Computed values

Crystal, Theory, Remark, "E_mix (ref. BaBiO₃ and BaSbO₃, both R-3) [meV atom⁻¹]"
rhombohedral double perovskite BiBa₂SbO₆, GGA-PBEsol, doubtful: the cell and its end members may not have kept one structure, -116.3